We ran DFT-LDA on In4Ga2As5P [Cm] and found that its enthalpy of mixing ΔH_mix from the Imm2 end members In₂GaP₃ and In₂GaAs₃ is 5.191 meV/atom.